DFT results

r²SCAN-D4/SMD//B3LYP-D4 with no outer waters and a literature proton hydration energy run on aqueous half-reaction [Cu(C7H5O2)(H2O)5]⁺ + e⁻ ⇌ [Cu(C7H5O2)(H2O)2] + 3 H2O, ligand, in any protonation state: benzoate (remark: the same calculation in ωB97M-V/SMD missed its lab check; the method's mean absolute error on like measurements is 0.26 V) finished: E⁰ vs. standard hydrogen electrode = 0.15 V
ωB97M-V/C-PCM//B3LYP-D4 with no outer waters and a literature proton hydration energy run on half-reaction [AuCl(OH)(H2O)2]⁺(aq) + 2 e⁻ → [AuCl(OH)]⁻(aq) + 2 H2O (remark: the same calculation in ωB97M-V/SMD missed its lab check) finished: E⁰ vs. standard hydrogen electrode = 1.68 V
ωB97M-V/SMD//B3LYP-D4 with 12 explicit outer waters plus a DLPNO-CCSD(T) correction found without them run on aqueous half-reaction [Sn(C2O4)(OH)2(H2O)2] + 2 e⁻ ⇌ [Sn(C2O4)(OH)2]²⁻ + 2 H2O, ligand, in any protonation state: oxalate (remark: the method's mean absolute error on like measurements is 0.09 V) finished: E⁰ vs. standard hydrogen electrode = -0.34 V
PBE0-D3(BJ)/SMD//B3LYP-D4 with no outer waters run on aqueous half-reaction [RuO2(OH)(H2O)2]⁺ + H2O + 2 H⁺ + 2 e⁻ ⇌ [Ru(OH)3(H2O)3]⁺ (remark: the same calculation in ωB97M-V/SMD missed its lab check; the method's mean absolute error on like measurements is 0.38 V; a closed shell was kept, though an open one is lower) finished: E⁰ vs. standard hydrogen electrode = 1.25 V
PBE0-D3(BJ)/SMD//B3LYP-D4 with 12 explicit outer waters run on aqueous half-reaction [Cu(C2H3N3)2(H2O)3]²⁺ + e⁻ ⇌ [Cu(C2H3N3)2(H2O)]⁺ + 2 H2O, ligand, in any protonation state: 1,2,4-triazole (remark: the method's mean absolute error on like measurements is 0.19 V) finished: E⁰ vs. standard hydrogen electrode = 0.39 V
LC-ωPBE-D3(BJ)/SMD//B3LYP-D4 with no outer waters run on aqueous half-reaction [TiO(OH)3]⁻ + H2O + H⁺ + e⁻ ⇌ [Ti(OH)4(H2O)]⁻ (remark: the same calculation in ωB97M-V/SMD missed its lab check; the method's mean absolute error on like measurements is 0.44 V) finished: E⁰ vs. standard hydrogen electrode = -0.77 V
ωB97M-V/C-PCM//B3LYP-D4 with no outer waters and a literature proton hydration energy run on aqueous-phase redox equilibrium [FeCl2(H2O)4]⁺ + e⁻ ⇌ [FeCl2(H2O)4]⁰ (remark: the same calculation in ωB97M-V/SMD missed its lab check) finished: E⁰ vs. standard hydrogen electrode = 1.51 V
LC-ωPBE-D3(BJ)/SMD//B3LYP-D4 with no outer waters run on aqueous half-reaction [MoOF2(OH)2]⁻ + H2O + H⁺ + e⁻ ⇌ [MoF2(OH)3(H2O)]⁻ (remark: the same calculation in ωB97M-V/SMD missed its lab check; the method's mean absolute error on like measurements is 0.44 V) finished: E⁰ vs. standard hydrogen electrode = -0.46 V
ωB97M-V/SMD//B3LYP-D4 with 12 explicit outer waters run on aqueous half-reaction [VO2Cl(H2O)3] + e⁻ ⇌ [VOCl(OH)2(H2O)]⁻ + H2O (remark: the method's mean absolute error on like measurements is 0.19 V) finished: E⁰ vs. standard hydrogen electrode = 0.94 V
r²SCAN-D4/SMD//B3LYP-D4 with no outer waters and a literature proton hydration energy run on the aqueous half-reaction [Co(C2H7NO)(H2O)4]³⁺ + e⁻ ⇌ [Co(C2H7NO)(H2O)4]²⁺, ligand, in any protonation state: ethanolamine (remark: the same calculation in ωB97M-V/SMD missed its lab check; the method's mean absolute error on like measurements is 0.26 V) finished: E⁰ vs. standard hydrogen electrode = 1.49 V
ωB97M-V/SMD//B3LYP-D4 with no outer waters run on aqueous [SnF2(OH)3(H2O)]⁻/[SnF2(OH)]⁻ redox couple (reduction consumes 2 H⁺ and 2 e⁻ and releases 3 H2O) (remark: this method missed its lab check; the method's mean absolute error on like measurements is 0.49 V) finished: E⁰ vs. standard hydrogen electrode = 0.31 V
PBE0-D3(BJ)/SMD//B3LYP-D4 with 12 explicit outer waters run on the aqueous half-reaction [Ru(NH3)6]³⁺ + e⁻ ⇌ [Ru(NH3)6]²⁺ (remark: the method's mean absolute error on like measurements is 0.19 V) finished: E⁰ vs. standard hydrogen electrode = 0.13 V
ωB97M-V/SMD//B3LYP-D4 with 12 explicit outer waters run on aqueous half-reaction [Cu(OH)4]⁻ + H2O + H⁺ + e⁻ ⇌ [Cu(OH)3(H2O)2]⁻ (remark: the method's mean absolute error on like measurements is 0.19 V) finished: E⁰ vs. standard hydrogen electrode = 2.07 V
LC-ωPBE-D3(BJ)/SMD//B3LYP-D4 with no outer waters run on one-electron reduction of [Ir(OH)3(H2O)3]⁺ to [Ir(OH)2(H2O)4]⁺ with uptake of one H⁺ in water (remark: the same calculation in ωB97M-V/SMD missed its lab check; the method's mean absolute error on like measurements is 0.44 V) finished: E⁰ vs. standard hydrogen electrode = 0.96 V
PBE0-D3(BJ)/SMD//B3LYP-D4 with 12 explicit outer waters run on aqueous half-reaction [MoO2F4]²⁻ + H⁺ + e⁻ ⇌ [MoOF4(OH)]²⁻ (remark: the method's mean absolute error on like measurements is 0.19 V) finished: E⁰ vs. standard hydrogen electrode = 0.26 V
PBE0-D3(BJ)/SMD//B3LYP-D4 with 12 explicit outer waters run on aqueous half-reaction [CrCl(H2O)5]²⁺ + e⁻ ⇌ [CrCl(H2O)4]⁺ + H2O (remark: the method's mean absolute error on like measurements is 0.19 V) finished: E⁰ vs. standard hydrogen electrode = -0.16 V
PBE0-D3(BJ)/SMD//B3LYP-D4 with no outer waters and a literature proton hydration energy run on aqueous half-reaction [WO(OH)2(H2O)3]⁺ + e⁻ ⇌ [W(OH)4(H2O)2] (remark: the same calculation in ωB97M-V/SMD missed its lab check; the method's mean absolute error on like measurements is 0.38 V) finished: E⁰ vs. standard hydrogen electrode = -0.92 V
PBE0-D3(BJ)/SMD//B3LYP-D4 with no outer waters and a literature proton hydration energy run on the aqueous half-reaction [CoF3(H2O)3] + e⁻ ⇌ [CoF3(H2O)2]⁻ + H2O (remark: the same calculation in ωB97M-V/SMD missed its lab check; the method's mean absolute error on like measurements is 0.38 V) finished: E⁰ vs. standard hydrogen electrode = 1.60 V
LC-ωPBE-D3(BJ)/SMD//B3LYP-D4 with no outer waters run on aqueous half-reaction [CrO2F(OH)] + 2 H2O + 3 H⁺ + 3 e⁻ ⇌ [CrF(OH)2(H2O)3] (remark: the same calculation in ωB97M-V/SMD missed its lab check; the method's mean absolute error on like measurements is 0.44 V) finished: E⁰ vs. standard hydrogen electrode = 1.39 V
r²SCAN-D4/SMD//B3LYP-D4 with 12 explicit outer waters run on aqueous half-reaction [Cu(C3H5NO2S)(H2O)3] + e⁻ ⇌ [Cu(C3H5NO2S)(H2O)]⁻ + 2 H2O, ligand, in any protonation state: L-cysteinate (remark: the method's mean absolute error on like measurements is 0.30 V) finished: E⁰ vs. standard hydrogen electrode = -0.40 V
ωB97M-V/C-PCM//B3LYP-D4 with no outer waters run on aqueous half-reaction [Au(OH)3(H2O)] + 2 H⁺ + 2 e⁻ ⇌ [Au(OH)(H2O)] + 2 H2O (remark: the same calculation in ωB97M-V/SMD missed its lab check) finished: E⁰ vs. standard hydrogen electrode = 1.36 V
ωB97M-V/SMD//B3LYP-D4 with no outer waters and a literature proton hydration energy run on aqueous half-reaction [Te(OH)6] + 2 e⁻ ⇌ [TeO2(OH)2]²⁻ + 2 H2O (remark: this method missed its lab check; the method's mean absolute error on like measurements is 0.49 V) finished: E⁰ vs. standard hydrogen electrode = 0.25 V
ωB97M-V/SMD//B3LYP-D4 with 12 explicit outer waters run on aqueous half-reaction [Fe(C2H6O7P2)(H2O)5]⁺ + e⁻ ⇌ [Fe(C2H6O7P2)(H2O)4] + H2O, ligand, in any protonation state: 1-hydroxyethane-1,1-diphosphonate (remark: the method's mean absolute error on like measurements is 0.19 V) finished: E⁰ vs. standard hydrogen electrode = 0.96 V
ωB97M-V/C-PCM//B3LYP-D4 with no outer waters and a literature proton hydration energy run on the aqueous half-reaction [Ce(H2O)9]⁴⁺ + e⁻ ⇌ [Ce(H2O)8]³⁺ + H2O (remark: the same calculation in ωB97M-V/SMD missed its lab check) finished: E⁰ vs. standard hydrogen electrode = 3.53 V
ωB97M-V/C-PCM//B3LYP-D4 with no outer waters and a literature proton hydration energy run on aqueous half-reaction [MoOF3(H2O)2] + e⁻ ⇌ [MoF3(OH)2(H2O)]⁻ (remark: the same calculation in ωB97M-V/SMD missed its lab check) finished: E⁰ vs. standard hydrogen electrode = -0.21 V
LC-ωPBE-D3(BJ)/SMD//B3LYP-D4 with no outer waters and a literature proton hydration energy run on the aqueous half-reaction [WO(OH)3(H2O)2] + e⁻ ⇌ [W(OH)5(H2O)]⁻ (remark: the same calculation in ωB97M-V/SMD missed its lab check; the method's mean absolute error on like measurements is 0.44 V) finished: E⁰ vs. standard hydrogen electrode = -1.44 V
ωB97M-V/SMD//B3LYP-D4 with no outer waters run on aqueous half-reaction [MoOF3(OH)2]²⁻ + H⁺ + e⁻ ⇌ [MoF3(OH)3]²⁻ (remark: this method missed its lab check; the method's mean absolute error on like measurements is 0.49 V; a species may have a lower form) finished: E⁰ vs. standard hydrogen electrode = -0.29 V
LC-ωPBE-D3(BJ)/SMD//B3LYP-D4 with no outer waters and a literature proton hydration energy run on the aqueous half-reaction [MoF(OH)3(H2O)2] + e⁻ ⇌ [MoF(OH)3(H2O)2]⁻ (remark: the same calculation in ωB97M-V/SMD missed its lab check; the method's mean absolute error on like measurements is 0.44 V) finished: E⁰ vs. standard hydrogen electrode = -0.96 V
r²SCAN-D4/SMD//B3LYP-D4 with 12 explicit outer waters run on the aqueous half-reaction [Au(C2O4)(H2O)2]⁺ + 2 e⁻ ⇌ [Au(C2O4)(H2O)]⁻ + H2O, ligand, in any protonation state: oxalate (remark: the method's mean absolute error on like measurements is 0.30 V) finished: E⁰ vs. standard hydrogen electrode = 0.92 V
ωB97M-V/C-PCM//B3LYP-D4 with no outer waters run on the aqueous half-reaction [SeO3(OH)]⁻ + 2 H⁺ + 2 e⁻ ⇌ [SeO2(OH)]⁻ + H2O (remark: the same calculation in ωB97M-V/SMD missed its lab check) finished: E⁰ vs. standard hydrogen electrode = 0.87 V
r²SCAN-D4/SMD//B3LYP-D4 with no outer waters and a literature proton hydration energy run on aqueous half-reaction [Cu(C5H5N)(H2O)4]²⁺ + e⁻ ⇌ [Cu(C5H5N)(H2O)2]⁺ + 2 H2O, ligand, in any protonation state: pyridine (remark: the same calculation in ωB97M-V/SMD missed its lab check; the method's mean absolute error on like measurements is 0.26 V) finished: E⁰ vs. standard hydrogen electrode = 0.45 V
PBE0-D3(BJ)/SMD//B3LYP-D4 with 12 explicit outer waters run on one-electron reduction of [Ru(OH)3(H2O)3]⁺ to [Ru(OH)2(H2O)4]⁺ with uptake of one H⁺ in water (remark: the method's mean absolute error on like measurements is 0.19 V) finished: E⁰ vs. standard hydrogen electrode = 0.89 V